| Compound | Space group | System | Theory | Remark | Result |
|---|---|---|---|---|---|
| Ti2Ir | Fd-3m | on the lattice of Ti2Co | PBEsol | - | mean distance to the nearest neighbour 2.472 Å; mean distance from the Ir site to its 6 nearest neighbours 2.472 Å |
| CoNi4 | I4/m, no. 87 | - | LDA | - | net moment 0.80 μB per atom |
| Na2ZnSnSe4 | I-42m, no. 121 | at p = 1 GPa | PBEsol | - | hole mass (harmonic mean over directions) 0.565 m_e |
| Pb3Zn4S7 | Cm, no. 8 | - | HSE06 | - | energy of formation -0.67 eV per atom |
| Ba2SrAl2As4 | C2/m, no. 12 | - | PET-MAD-S 1.6 (machine-learned potential) | without LO-TO splitting | top optical phonon 371 cm⁻¹ |
| Hg2Cd3S4Te | R3m, no. 160 | +1.5% equibiaxial strain in (10-10) | HSE06 | - | theoretical band gap 0.00 eV |
| Mg4MnSe4Te | I-4, no. 82 | - | PBEsol | - | lattice constant a 9.491 Å; lattice constant c 5.991 Å; density 3.666 g/cm³; mean distance to the nearest neighbour 2.560 Å |
| Y2Ru3Li | R-3m, no. 166 | - | PBEsol | - | volume 17.1 Å³ per atom |
| C6H18B3Cl6N3Pb3 | R3c, no. 161 | - | r²SCAN+D3(BJ) | - | elastic constant C33 15.64 GPa; elastic constant C44 4.51 GPa; Poisson's ratio (Hill average) 0.282 |
| Cr2Ru | Fd-3m, no. 227 | at p = 1.5 GPa | SCAN | - | volume 11.8 Å³ per atom |
| C10H24P2O4 | C2/m | - | r²SCAN+D4 | - | hole mass (harmonic mean over directions) 2.731 m_e |
| Fe3PtNi4 | C2/m, no. 12 | -4.5% equibiaxial strain in (010) | EAM (force field) | - | volume 10.9 Å³ per atom |
| C4H4O2 | P2_1, no. 4 | at p = 0.5 GPa | SOGGA11 | - | mean electron mass 2.39 electron masses |
| Hf2IrPtCu2Al2 | P-4m2, no. 115 | using the Ti2IrPtCu2Al2 cell parameters | HSE06 | - | theoretical band gap 0.00 eV |
| Ta3Nb3In2 | I4mm, no. 107 | - | PBEsol | - | energy of formation -0.02 eV per atom |
| MnVCl4I2 | C2/m, no. 12 | - | HSE06 | doubtful: it includes the strain energy of another functional's geometry | energy of formation -1.19 eV per atom |
| In5As3S3 | Pmm2, no. 25 | - | PBEsol | - | onset of strong absorption (10 per μm) 1.939 eV; reflectance at 589 nm 34.20 %; refractive index at 589 nm 3.686; extinction coefficient at 589 nm 0.672; refractive index at 193 nm 1.335; extinction coefficient at 193 nm 2.161 |
| CsErO2 | R-3m, no. 166 | - | TASK | - | largest spin moment on one atom 2.831 μB |
| CuNi3S4 | P-43m, no. 215 | - | PET-OMat-S (machine-learned potential) | - | volume 16.2 Å³ per atom |
| C5H9NO3S | P1, no. 1 | at p = 1.5 GPa | DD-r²SCANH | - | theoretical band gap 7.37 eV |
| Mg3Y2Co2 | Cmmm, no. 65 | shear strain of +3.6% between the [100] and [010] directions | PBEsol | - | density of states within about 0.2 eV of the Fermi level 0.737 states/eV per atom; energy relative to the unstrained cell 2.901 meV/atom; shear stress 1.219 GPa |
| C2Cl4N3P | Cmcm, no. 63 | at p = 2 GPa | LDA | - | volume 15.7 Å³ per atom |
| NiAg2Cu2Al5 | Cm | - | PET-OMat-S (machine-learned potential) | - | energy of formation -0.21 eV per atom |
| RhSbS | Pmn2_1, no. 31 | uniaxially strained by +0.75% along [100] | PBEsol | - | density of states within about 0.2 eV of the Fermi level 0.044 states/eV per atom; energy relative to the unstrained cell 0.404 meV/atom; uniaxial stress, positive in tension 1.003 GPa |